With r2SCAN meta-GGA, we obtain for SrAg2AuIn [Imm2] a worst-axis ρ0λ of 20.5 ×10⁻¹⁶ Ω m².
With r2SCAN meta-GGA, we obtain for Y3IrSi3 [C2/m] a ħω_p (intraband, unscreened) of 2.17 eV, a lowest of the three principal unscreened plasma energies of 1.95 eV, a lowest bulk plasmon energy of 16.18 eV, a total solar absorptance of an opaque surface of 53 %, a daylight transmittance of a 10 nm film of 33 % and a bandwidth of hyperbolic dispersion of 0.00 eV.
Calculations on Cs2CuScCl6 [Fm-3m] with r2SCAN+rVV10 yield a volume of 25.7 Å^3/atom.
With r2SCAN meta-GGA, we obtain for BaMg2CrH8 [P-3m1] a volume of 11.0 Å^3/atom.
Calculations on RbAmO3 [Pm-3m] with r2SCAN meta-GGA yield an electron DOS effective mass of 8.8 m0, a conduction band effective density of states Nc at 300 K of 6.6e+20 cm^-3, an energy offset of the next same-spin conduction band of 0.00 eV, a hole effective mass of 1.9 m0, a valence-band density-of-states effective mass of 4.8 m0 and an effective valence band density of states (300 K) of 2.6e+20 cm^-3.
Calculations on K2MnSe2S [P-1] with r2SCAN+rVV10 yield a me* at 6° from [10−1] of 4.3 m0, a me* at 13° from [110] of 10 m0 and a me* at 25° from [1−11] of 25 m0.
Calculations on Ti5S8 [Cm] with r2SCAN+rVV10 yield a DOS at the Fermi level of 0.47 per eV per atom.
Calculations on ZrFe4As2 [P4_2/mnm] with r2SCAN meta-GGA yield a worst-axis ρ0λ of 22.8 ×10⁻¹⁶ Ω m² and a spin polarization of the current of 11 %.
Calculations on BaSr2CdO4 [Cmcm] with r2SCAN meta-GGA yield an a-axis hole effective mass of 3.6 m0, a mh* (∥ c) of 16 m0 and an effective hole mass parallel to b of 23 m0.
Calculations on SrLaMgRuO6 [Pc] with r2SCAN meta-GGA yield a site-averaged Ru spin moment (incl. induced contributions) of 2.92 μB.
Calculations on Mg4Pd2CuAu [R-3m] with r2SCAN meta-GGA yield a Pd 4d partial density of states at the Fermi level per eV per Pd atom of 0.16, a Cu 3d partial density of states at the Fermi level per eV per Cu atom of 0.071 and an Au 5d partial density of states at the Fermi level per eV per Au atom of 0.054.
Calculations on LaNi2Ga5 [Immm] with r2SCAN meta-GGA yield an average La Bader charge of 1.52 e, an average Ni Bader charge of -0.70 e and an average Ga Bader charge of -0.02 e.
Calculations on CsRb2KSb2O5 [Cm] with r2SCAN shifted to the HSE06 gap yield an optical absorption edge at 1 μm⁻¹ (direct transitions only) of 3.94 eV, a theoretical excess of the optical onset over the energy gap of 0.03 eV, an optical absorption edge at 10 μm⁻¹ (direct transitions only) of 4.16 eV, a direct absorption coefficient at 589 nm of 0.00 per μm and an ideal solar conversion efficiency of a 0.5 micron thick PV cell without phonon-assisted absorption of 0.1 %.
Calculations on Sr2Pd4In5 [Fmmm] with r2SCAN meta-GGA yield a Pd 4d orbital occupancy per atom of 9.4, an occupied Pd 4d band center relative to the Fermi level of -2.90 eV, an In 5s orbital occupancy per atom of 1.2, an occupied In 5s band center relative to the Fermi level of -5.86 eV, an In 5p orbital occupancy per atom of 2.3 and an occupied In 5p band center relative to the Fermi level of -2.76 eV.
With r2SCAN meta-GGA, we obtain for Sr8CuGa2 [C2/m] a modulus of rigidity of 11.1 GPa, a Young modulus of 27.6 GPa, a Poisson's ratio ν of 0.25, a density ρ of 3.58 g/cm3, a hydrostatic bulk modulus of 17.5 GPa and an elastic anisotropy index Aᵁ of 1.0.
Calculations on LaMgAl11O19 [P6_3mc] with r2SCAN meta-GGA yield a La 5d orbital occupancy per atom of 1.1, an occupied La 5d band centre relative to the VBM of -2.30 eV, a La 4f orbital occupancy per atom of 0.2, an occupied La 4f band centre relative to the VBM of -1.35 eV, an Al 3p orbital occupancy per atom of 0.7 and an occupied Al 3p band centre relative to the VBM of -3.66 eV.
With r2SCAN+rVV10, we obtain for SrMgBi2 [P4/nmm] a bandwidth of hyperbolic dispersion of 1.29 eV and a mean imaginary part of the interband dielectric function from 800 to 2500 nm of 1.1.
Calculations on CsRbHCl [R3m] with r2SCAN+rVV10 yield an electron DOS effective mass of 0.52 m0, a conduction band effective density of states Nc at 300 K of 9.5e+18 cm^-3, an energy distance from the lowest conduction band to the next of 1.51 eV, a hole effective mass of 10 m0, a valence-band density-of-states effective mass of 19 m0 and an effective valence band density of states (300 K) of 2.1e+21 cm^-3.
Calculations on Rb2ZrSeS2 [Cmcm] with r2SCAN+rVV10 yield a distance to the convex hull of 0.0 meV/atom, an energy of cohesion of 4.46 eV per atom and a density ρ of 3.59 g/cm3.
Calculations on Ce3Pd4Si4 [Immm] with r2SCAN meta-GGA yield a largest local spin moment inside an integration sphere of 0.91 μB.
With HSE06 hybrid DFT, we obtain for cubic BaFeO3 [Pm-3m] a theoretical spin-resolved band gap (one channel) of 1.94 eV.
Calculations on HfRh2Sn2 [Pmmn] with r2SCAN meta-GGA yield a real permittivity ε′ at 633 nm of 3.8 and an ε2 at 633 nm of 15.
Calculations on Li2ZnGeS4 [Pc] with r2SCAN meta-GGA yield an electric field gradient Vzz at Zn of -0.89 ×10²¹ V/m², an EFG asymmetry parameter η at the Zn site of 0.58, a magnitude of the Zn quadrupole coupling constant of 2.62 MHz, a highest zero-field quadrupole resonance frequency of the Zn nuclei of 0.744 MHz, an electric field gradient Vzz at Ge of 0.50 ×10²¹ V/m² and an EFG asymmetry parameter η at the Ge site of 0.68.
With r2SCAN meta-GGA, we obtain for ScHf [Pmmn] an electric field gradient Vzz at Sc of -2.87 ×10²¹ V/m², an EFG asymmetry parameter η at the Sc site of 0.97, a magnitude of the Sc quadrupole coupling constant of 15.2 MHz, a highest zero-field quadrupole resonance frequency of the Sc nuclei of 2.93 MHz, an electric field gradient Vzz at Hf of -11.3 ×10²¹ V/m² and an EFG asymmetry parameter η at the Hf site of 0.80.